DFT results

180° (010) wall between ferroelectric domains of Pca21 orthorhombic HfO₂, Pbca-like wall (tetragonal pattern reversed, polar layers in register), -3% biaxial strain across the polar axis
functional: DFT (r2SCAN)
remark: not checked against measurements; a lower form on the path isn't counted
domain wall energy per unit area: -91.5 mJ/m²
coherent wall-motion barrier per step with O passing through the cation plane: 195.0 mJ/m²

180° (010) wall between ferroelectric domains of Pca21 orthorhombic ZrO₂, with the tetragonal pattern reversed and the polar layers shifted by half a cell, strained across the polar axis by 0% along a and +3% along b
functional: DFT (PBEsol)
remark: not checked against measurements; the cell's two walls differ
domain wall energy per unit area: 304.6 mJ/m²
wall-migration barrier for the entire wall advancing one step, each O staying in its own cation tetrahedron: 237.8 mJ/m²